Simulation summary

DFT-PBE predicts that a (10-10)-oriented surface of hcp Hf (P6_3/mmc) (10.9 Å slab) has a density of states within about 0.2 eV of the Fermi level of 1.260 states/eV per atom.
DFT-PBEsol gives a (110)-oriented surface of PaSO (F-43m) (6.3 Å slab) a density of states within about 0.2 eV of the Fermi level of 2.524 states/eV per atom.
rVV10 predicts that the (0001) surface of dhcp Co (P63/mmc) (18.2 Å film) has a density of states within about 0.2 eV of the Fermi level of 0.903 states/eV per atom, a spin polarisation near the Fermi level of -65.73 % and a largest spin moment on one atom of 1.712 μB.
DFT-PBEsol predicts that a (001)-oriented surface of FeSb2 (Pnnm) (7.8 Å slab) (remark: doubtful) has a density of states within about 0.2 eV of the Fermi level of 0.898 states/eV per atom.